LaMg₉Al₃ (space group #12) | r2SCAN | La-site V_zz: -2.76 ×10²¹ V/m² | EFG asymmetry parameter η at the La site: 0.18 | absolute value of the nuclear quadrupole coupling constant of lanthanum: 13.8 MHz | frequency of the uppermost La NQR line: 2.94 MHz
Eu2LuS3 (space group P-3m1) | r2SCAN | Eu-site V_zz: -2.06 ×10²¹ V/m² | EFG asymmetry parameter η at the Eu site: 0.00 | absolute value of the nuclear quadrupole coupling constant of europium: 45.0 MHz | frequency of the uppermost Eu NQR line: 13.5 MHz | Lu-site V_zz: 2.41 ×10²¹ V/m² | EFG asymmetry parameter η at the Lu site: 0.00
CsLi2TlCl6 (space group Cm) | r2SCAN+rVV10 | Cs-site V_zz: 2.63 ×10²¹ V/m² | EFG asymmetry parameter η at the Cs site: 0.06 | absolute value of the nuclear quadrupole coupling constant of cesium: 0.218 MHz | frequency of the uppermost Cs NQR line: 0.047 MHz | Tl-site V_zz: 7.04 ×10²¹ V/m² | EFG asymmetry parameter η at the Tl site: 0.10
BaNiZn₄ (space group #71) | r2SCAN | Ba-site V_zz: 7.71 ×10²¹ V/m² | EFG asymmetry parameter η at the Ba site: 0.26 | absolute value of the nuclear quadrupole coupling constant of barium: 44.0 MHz | frequency of the uppermost Ba NQR line: 22.2 MHz | Ni-site V_zz: -5.20 ×10²¹ V/m² | EFG asymmetry parameter η at the Ni site: 0.79
FrEuMnSe3 (space group Cmcm) | r2SCAN+rVV10 | Mn-site V_zz: -3.97 ×10²¹ V/m² | EFG asymmetry parameter η at the Mn site: 0.16 | absolute value of the nuclear quadrupole coupling constant of manganese: 31.7 MHz | frequency of the uppermost Mn NQR line: 9.45 MHz
Sr2FeNbO6 (space group P4/mmm) | r2SCAN+U | Nb-site V_zz: 7.22 ×10²¹ V/m² | EFG asymmetry parameter η at the Nb site: 0.01 | absolute value of the nuclear quadrupole coupling constant of niobium: 55.8 MHz | frequency of the uppermost Nb NQR line: 9.30 MHz
GdAg₂CrO₄ (space group #164) | r2SCAN+U | Ag-site V_zz: -19.5 ×10²¹ V/m² | EFG asymmetry parameter η at the Ag site: 0.00 | Gd-site V_zz: 4.39 ×10²¹ V/m² | EFG asymmetry parameter η at the Gd site: 0.00 | absolute value of the nuclear quadrupole coupling constant of gadolinium: 135 MHz | frequency of the uppermost Gd NQR line: 67.4 MHz
C12H12Br2N2Zn (space group P-1) | r2SCAN+rVV10 | Zn-site V_zz: -2.58 ×10²¹ V/m² | EFG asymmetry parameter η at the Zn site: 0.76 | absolute value of the nuclear quadrupole coupling constant of zinc: 7.61 MHz | frequency of the uppermost Zn NQR line: 2.10 MHz
Nb₅Bi₄ (space group #87) | r2SCAN | Bi-site V_zz: -36.2 ×10²¹ V/m² | EFG asymmetry parameter η at the Bi site: 0.19 | absolute value of the nuclear quadrupole coupling constant of bismuth: 370 MHz | frequency of the uppermost Bi NQR line: 61.4 MHz
K₂Pb₂TeSe₂ (space group #12) | r2SCAN+rVV10 | Te-site V_zz: 30.3 ×10²¹ V/m² | EFG asymmetry parameter η at the Te site: 0.11 | Se-site V_zz: 7.71 ×10²¹ V/m² | EFG asymmetry parameter η at the Se site: 0.09
Ba₂Mg₃AgGe₄ (space group #115) | r2SCAN | Ba-site V_zz: -1.83 ×10²¹ V/m² | EFG asymmetry parameter η at the Ba site: 0.91 | absolute value of the nuclear quadrupole coupling constant of barium: 10.4 MHz | frequency of the uppermost Ba NQR line: 5.90 MHz | Ag-site V_zz: 1.88 ×10²¹ V/m² | EFG asymmetry parameter η at the Ag site: 0.00
Mn₂PtAl (space group #119) | r2SCAN | Al-site V_zz: 0.56 ×10²¹ V/m² | EFG asymmetry parameter η at the Al site: 0.43 | absolute value of the nuclear quadrupole coupling constant of aluminum: 2.00 MHz | frequency of the uppermost Al NQR line: 0.580 MHz
MoNi₉Ga₂ (space group #123) | r2SCAN | Mo-site V_zz: 4.11 ×10²¹ V/m² | EFG asymmetry parameter η at the Mo site: 0.00 | absolute value of the nuclear quadrupole coupling constant of molybdenum: 2.19 MHz | frequency of the uppermost Mo NQR line: 0.656 MHz | Ga-site V_zz: 0.60 ×10²¹ V/m² | EFG asymmetry parameter η at the Ga site: 0.00
Pa(SO₄)₂Cl (space group #164) | r2SCAN | Cl-site V_zz: 15.1 ×10²¹ V/m² | EFG asymmetry parameter η at the Cl site: 0.00 | absolute value of the nuclear quadrupole coupling constant of chlorine: 29.8 MHz | frequency of the uppermost Cl NQR line: 14.9 MHz
Sc₂IrPt₃Ge₄ (space group #115) | r2SCAN | Sc-site V_zz: 1.31 ×10²¹ V/m² | EFG asymmetry parameter η at the Sc site: 0.20 | absolute value of the nuclear quadrupole coupling constant of scandium: 6.99 MHz | frequency of the uppermost Sc NQR line: 1.49 MHz
Cs₆CaS₄ (space group #186) | r2SCAN+rVV10 | Ca-site V_zz: 0.20 ×10²¹ V/m² | EFG asymmetry parameter η at the Ca site: 0.00 | absolute value of the nuclear quadrupole coupling constant of calcium: 0.200 MHz | frequency of the uppermost Ca NQR line: 0.043 MHz
K₂CoSi₃O₈ (space group #1) | r2SCAN+U | Co-site V_zz: -4.66 ×10²¹ V/m² | EFG asymmetry parameter η at the Co site: 0.98 | absolute value of the nuclear quadrupole coupling constant of cobalt: 47.3 MHz | frequency of the uppermost Co NQR line: 9.09 MHz
NaFeNbS₃ (space group #11) | r2SCAN | Nb-site V_zz: -1.99 ×10²¹ V/m² | EFG asymmetry parameter η at the Nb site: 0.19 | absolute value of the nuclear quadrupole coupling constant of niobium: 15.4 MHz | frequency of the uppermost Nb NQR line: 2.56 MHz
Zr₂Cu₇ (space group #12) | r2SCAN | Zr-site V_zz: 2.43 ×10²¹ V/m² | EFG asymmetry parameter η at the Zr site: 0.78 | absolute value of the nuclear quadrupole coupling constant of zirconium: 10.4 MHz | frequency of the uppermost Zr NQR line: 2.84 MHz
KV(SO₄)₂ (space group #12) | r2SCAN+U | K-site V_zz: -1.65 ×10²¹ V/m² | EFG asymmetry parameter η at the K site: 0.09 | absolute value of the nuclear quadrupole coupling constant of potassium: 2.41 MHz | frequency of the uppermost K NQR line: 1.20 MHz | V-site V_zz: -7.35 ×10²¹ V/m² | EFG asymmetry parameter η at the V site: 0.90
Sc₃TaFe₈ (space group #160) | r2SCAN | Ta-site V_zz: -1.45 ×10²¹ V/m² | EFG asymmetry parameter η at the Ta site: 0.00 | absolute value of the nuclear quadrupole coupling constant of tantalum: 111 MHz | frequency of the uppermost Ta NQR line: 23.7 MHz
La2Pt4Ga3Sn (space group P-4m2) | r2SCAN | La-site V_zz: 5.89 ×10²¹ V/m² | EFG asymmetry parameter η at the La site: 0.09 | absolute value of the nuclear quadrupole coupling constant of lanthanum: 29.4 MHz | frequency of the uppermost La NQR line: 6.29 MHz | Sn-site V_zz: -8.75 ×10²¹ V/m² | EFG asymmetry parameter η at the Sn site: 0.00
K2PbCu2Br6 (space group C2/m) | r2SCAN+rVV10 | Cu-site V_zz: 9.55 ×10²¹ V/m² | EFG asymmetry parameter η at the Cu site: 0.04 | absolute value of the nuclear quadrupole coupling constant of copper: 50.8 MHz | frequency of the uppermost Cu NQR line: 25.4 MHz
C₅H₄N₂O₇U (space group #14) | r2SCAN+rVV10 | U-site V_zz: 89.9 ×10²¹ V/m² | EFG asymmetry parameter η at the U site: 0.34
Sn₃W(PO₄)₆ (space group #146) | r2SCAN | W-site V_zz: -2.04 ×10²¹ V/m² | EFG asymmetry parameter η at the W site: 0.00
CaPu₂Br₆ (space group #12) | r2SCAN+rVV10 | Ca-site V_zz: 1.26 ×10²¹ V/m² | EFG asymmetry parameter η at the Ca site: 0.66 | absolute value of the nuclear quadrupole coupling constant of calcium: 1.24 MHz | frequency of the uppermost Ca NQR line: 0.254 MHz
BaIn4Sn3 (space group P4/mmm) | r2SCAN | Ba-site V_zz: -3.42 ×10²¹ V/m² | EFG asymmetry parameter η at the Ba site: 0.00 | absolute value of the nuclear quadrupole coupling constant of barium: 19.5 MHz | frequency of the uppermost Ba NQR line: 9.76 MHz | In-site V_zz: -8.66 ×10²¹ V/m² | EFG asymmetry parameter η at the In site: 0.56
AgZn₄ (space group #71) | r2SCAN | Ag-site V_zz: 2.35 ×10²¹ V/m² | EFG asymmetry parameter η at the Ag site: 0.41
Ba₈HfTi₇O₂₄ (space group #107) | r2SCAN | Hf-site V_zz: 9.60 ×10²¹ V/m² | EFG asymmetry parameter η at the Hf site: 0.00 | absolute value of the nuclear quadrupole coupling constant of hafnium: 782 MHz | frequency of the uppermost Hf NQR line: 168 MHz
YAgGa₂ (space group #62) | r2SCAN | Y-site V_zz: 1.29 ×10²¹ V/m² | EFG asymmetry parameter η at the Y site: 0.58 | Ag-site V_zz: 1.23 ×10²¹ V/m² | EFG asymmetry parameter η at the Ag site: 0.16
Bi₂MnRuO₈ (space group #65) | r2SCAN+U | Bi-site V_zz: -20.1 ×10²¹ V/m² | EFG asymmetry parameter η at the Bi site: 0.92 | absolute value of the nuclear quadrupole coupling constant of bismuth: 205 MHz | frequency of the uppermost Bi NQR line: 31.7 MHz | Mn-site V_zz: 0.65 ×10²¹ V/m² | EFG asymmetry parameter η at the Mn site: 0.66
Hg₃ZrSe₂Cl₆ (space group #14) | r2SCAN+rVV10 | Zr-site V_zz: 1.18 ×10²¹ V/m² | EFG asymmetry parameter η at the Zr site: 0.55 | absolute value of the nuclear quadrupole coupling constant of zirconium: 5.03 MHz | frequency of the uppermost Zr NQR line: 1.43 MHz | Se-site V_zz: -12.4 ×10²¹ V/m² | EFG asymmetry parameter η at the Se site: 0.21